DFT results

Within r2SCAN+rVV10, CsRb₂Au₃Sb₂ (R3̄m, No. 166) is found to have a ratio of bulk modulus to shear modulus of 2.13, a speed of sound (longitudinal) of 2.25 km/s, a speed of sound (transverse waves) of 1.21 km/s, a mean acoustic wave velocity of 1.35 km/s, a Debye temperature θD of 125 K and a minimum lattice thermal conductivity κ_min of 0.25 W/(m K).